{"compound": "Rb3ThPu2Se6", "space_group": "C2/m", "method": "r2SCAN+rVV10", "PDOS(EF) of thorium 6d orbitals per eV per atom of Th": 0.37, "PDOS(EF) of thorium 5f orbitals per eV per atom of Th": 0.12, "PDOS(EF) of plutonium 6d orbitals per eV per atom of Pu": 0.17, "PDOS(EF) of plutonium 5f orbitals per eV per atom of Pu": 3.84, "PDOS(EF) of selenium 4p orbitals per eV per atom of Se": 0.034}
{"compound": "monoclinic CdGa2TeO6", "space_group": "C2/c, monoclinic", "method": "r²SCAN", "shortest Ga–O bond length [Å]": 1.82, "shortest Te–O bond length [Å]": 1.97, "shortest Cd–O bond length [Å]": 2.20}